Co₄MnY in P6/mmm, hexagonal, transition: Curie by PBE force theorem, mean field -> mean-field Curie temperature by the force theorem 1324 K
PtNiCo₂ in P4₂/mmc, tetragonal, transition: Curie by PBE force theorem, mean field -> mean-field Curie temperature by the force theorem 1287 K
Mn2Co3NiGe2 in I-42d, transition: Curie by PBE force theorem, mean field -> mean-field Curie temperature by the force theorem 1156 K
Fe₃Mn₃LiP₄ in P6̄m2, hexagonal, transition: Curie by PBE force theorem, mean field -> mean-field Curie temperature by the force theorem 659 K
Heusler MnCo₂Si, transition: Curie by PBE force theorem, mean field -> mean-field Curie temperature by the force theorem 1305 K
FeNiSr₂O₆ in Fm3̄m, cubic, transition: Curie by PBE force theorem, mean field -> mean-field Curie temperature by the force theorem 332 K
Fe₂SrNaO₆ in Fm3̄m, cubic, transition: Curie by PBE force theorem, mean field -> mean-field Curie temperature by the force theorem 508 K